BaMgSi (P4/nmm), (100) surface, 6.9 Å film by WC -> density of states within about 0.2 eV of the Fermi level 0.432 states/eV per atom
(010)-oriented TiZrSi₂ surface (Pmn2₁), 6.7-Å-thick slab by r2SCAN+SOC -> density of states within about 0.2 eV of the Fermi level 0.458 states/eV per atom
MoGeSi (I4mm), (110) surface, 4.6 Å film by DFT (PBE) -> density of states within about 0.2 eV of the Fermi level 0.730 states/eV per atom
Bi₄GaIn₃ (I-42m) by optB88-vdW -> density of states within about 0.2 eV of the Fermi level 0.274 states/eV per atom